Task: estimate the r²SCAN on r²SCAN+rVV10 geometries result for a surface Hf atom (bonded to 4 O, and to 2 F of the adsorbate; 0.8 Å below the adsorbate-free surface's top heavy atom) beside reacted WF6 (split into F5OW (with O from the slab, on Hf) and F (on Hf)) on pristine (001) facet of m-HfO2 (surface concentration Γ = 0.95 nm⁻²) (remark: the surface is metastable, as it has a lower form; other products may be lower).
Answer: ground-state q_Bader(Hf) 2.60 e and Hf Bader charge (core-hole state, incl. hole charge) 2.77 e

Q: What does r²SCAN on r²SCAN+rVV10 geometries give for a Hf atom (in Cl3Hf; bonded to 3 Cl, and to 4 N of the surface) of the adsorbed product of the step N-H* + HfCl4 → N-HfCl3* + HCl on β-Si3N4(0001) surface with 6.0 NH2 and 6.0 NH groups per nm² (surface concentration Γ = 0.67 nm⁻²) (remark: the product may have lower forms; less sure, as electrons probably drifted into a level that the hole pulls down)?
A: The Hf Bader charge (core-hole state, incl. hole charge) is 2.44 e and the number of electrons gained by the adsorbate on core-hole formation from Bader analysis, which overestimates the charge transfer is 0.57.

Task: estimate the r²SCAN on r²SCAN+rVV10 geometries result for a Hf atom (in H2HfO2; bonded to 2 O, and to 3 O of the surface) of the adsorbed product of the step O-H* + O-Hf(OH)3* → (O)2Hf(OH)2* + H2O (earlier: HfCl4 binds at O-H and loses Cl as HCl, then H2O replaces the grafted group's Cl with OH, releasing HCl (three times)) on hydroxylated α-Al2O3(0001) termination with 15.3 μ-OH/nm² (surface concentration Γ = 0.73 nm⁻²) (remark: the product may have lower forms).
Answer: ground-state q_Bader(Hf) 2.57 e, Hf Bader charge (core-hole state, incl. hole charge) 2.74 e and number of electrons gained by the adsorbate on core-hole formation from Bader analysis, which overestimates the charge transfer 0.49

Q: What does r²SCAN on r²SCAN+rVV10 geometries give for a Hf atom (bonded to 4 Cl, and to 2 O of the surface) of intact adsorbed HfCl4 on hydroxylated α-quartz SiO2(0001) (9.7 geminal OH/nm²) (surface concentration Γ = 0.70 nm⁻²)?
A: The ground-state q_Bader(Hf) is 2.45 e, the Hf Bader charge (core-hole state, incl. hole charge) is 2.48 e and the number of electrons gained by the adsorbate on core-hole formation from Bader analysis, which overestimates the charge transfer is 0.17.

Task: estimate the DFT (r2SCAN) result for a Hf atom (bonded to 5 O at 2.07 to 2.56 Å and 1 N at 2.14 Å; bonded to the added N; 2.7 Å into the orthorhombic Hf0.5Zr0.5O2 from the electrode's outer plane that the polarization points away from) at N on O's site (1.4 Å outside the electrode's outer plane that the polarization points away from) in a stack of orthorhombic Hf0.5Zr0.5O2 capacitor with TiN(111) electrodes (remark: one small model of the interface; the stack's own moments are left out).
Answer: q_Bader(Hf) in the ground state 2.19 e and electron accumulation on the atom upon its core ionization, counted over bands within approx. 1 eV of the Fermi level 0.66

Q: What does DFT (r2SCAN) give for a Hf atom (bonded to 4 O at 1.98 to 2.29 Å, 1 Al at 2.91 Å and 1 Ti at 3.27 Å; 2.6 Å into the monoclinic HfO2(001) from the electrode's outer plane) in a stack of Ti3AlC(001)/m-HfO2(001)/Ti3AlC(001) stack (remark: one small model of the interface; the stack's own moments are left out)?
A: The q_Bader(Hf) in the ground state is 2.02 e and the electron accumulation on the atom upon its core ionization, counted over bands within approx. 1 eV of the Fermi level is 0.94.

Task: estimate the DFT (r2SCAN) result for an yttrium atom occupying a zirconium lattice site in HZO in Pc (polar orthorhombic phase, Hf and Zr in alternate (001) planes, charge -1, atom: Hf with 7 O at 2.04 to 2.28 Å, 3.7 Å from the defect).
Answer: Hf Bader charge q (ground state) 2.64 e and shift in the QTAIM atomic charge of Hf from its value in the defect-free crystal -0.02 e

Q: What does r²SCAN on r²SCAN+rVV10 geometries give for a Hf atom (in Br3Hf; bonded to 3 Br, and to Cl of the surface) of reacted HfBr4 (split into Br3ClHf (with Cl from the slab, with no bond to the surface) and Br (on Si)) on 2×1-reconstructed Si(100) slab with both atoms of every dimer singly Cl-terminated (surface concentration Γ = 0.85 nm⁻²) (remark: other products may be lower)?
A: The ground-state q_Bader(Hf) is 2.19 e, the Hf Bader charge (core-hole state, incl. hole charge) is 2.10 e and the number of electrons gained by the adsorbate on core-hole formation from Bader analysis, which overestimates the charge transfer is 0.30.

Q: What does DFT (r2SCAN) give for a Hf atom (bonded to 6 O at 2.00 to 2.17 Å; 4.8 Å into the amorphous HfO2 from the electrode's outer plane) in a stack of TaN(001)–amorphous HfO2–TaN(001) junction (remark: one small model of the interface)?
A: The q_Bader(Hf) in the ground state is 2.64 e.

Task: estimate the DFT (r2SCAN) result for a lanthanum atom occupying a hafnium lattice site in hafnon (hafnium orthosilicate) (charge -1, atom: Hf with 8 O at 2.10 to 2.38 Å, 3.6 Å from the defect).
Answer: Hf Bader charge q (ground state) 2.73 e and shift in the QTAIM atomic charge of Hf from its value in the defect-free crystal -0.01 e

Task: estimate the DFT (r2SCAN) result for vacancy-mediated hafnium diffusion in molybdenum in Im-3m (Mo-site substitutional–vacancy pair, vacancy also on the Mo site).
Answer: Bader charge of Hf in the lowest-energy configuration 1.23 e, magnetic moment of the hafnium atom in the minimum-energy configuration 0.0 Bohr magnetons, relaxation volume Ω_rel of the lowest-energy state -1.7 Å3 and shortest Hf-Mo distance in the lowest-energy state 2.75 Å

Q: What does r²SCAN on r²SCAN+rVV10 geometries give for a Hf atom (bonded to 4 F, and to W of the surface) of intact adsorbed HfF4 on clean W(110) (surface concentration Γ = 0.88 nm⁻²)?
A: The ground-state q_Bader(Hf) is 2.23 e, the Hf Bader charge (core-hole state, incl. hole charge) is 1.90 e and the number of electrons gained by the adsorbate on core-hole formation from Bader analysis, which overestimates the charge transfer is 1.20.

Q: What does DFT (r2SCAN) give for hafnium on the ruthenium sublattice at the γus configuration for (0001) slip by 1/3[1-100] in ruthenium metal in P6_3/mmc?
A: The Bader charge of Hf at the site nearest the fault plane is 1.62 e, the nearest-neighbor distance of Hf on the site nearest the fault plane is 2.682 Å, the QTAIM charge of Hf at a site remote from the fault is 1.61 e, the shortest interatomic distance to Hf at a site far from the fault is 2.708 Å and the defect relaxation volume away from the fault, in the bulk-like region is 6.2 Å3.

Task: estimate the DFT (r2SCAN) result for a Hf atom (bonded to 7 O at 2.07 to 2.37 Å; 5.5 Å into the amorphous HfO2 from the electrode's outer plane) in a stack of amorphous HfO2 film between (111)-oriented platinum electrodes (remark: one small model of the interface; the stack has a lower, rebuilt form).
Answer: q_Bader(Hf) in the ground state 2.73 e and electron accumulation on the atom upon its core ionization, counted over bands within approx. 1 eV of the Fermi level 0.06

Task: estimate the DFT (r2SCAN) result for a hafnium atom occupying an indium lattice site neighboring a lithium atom occupying a zinc lattice site in IGZO in P2/m (Ga and Zn ordered in rows, charge 0, on the In site with 6 O at 2.17 to 2.23 Å, atom: Hf with 7 O at 2.03 to 2.35 Å, part of the defect).
Answer: Hf Bader charge q (ground state) 2.65 e

Q: What does r²SCAN on r²SCAN+rVV10 geometries give for a Hf atom (in Cl3Hf; bonded to 3 Cl, and to 2 O of the surface) of the adsorbed product of the step HfCl4 → HfCl3* + Cl* on bare Cu2O(111) (coverage 0.81 per nm²) (remark: another termination may be more stable; the surface is metastable, as it has a lower form; the product may have lower forms)?
A: The ground-state q_Bader(Hf) is 2.44 e.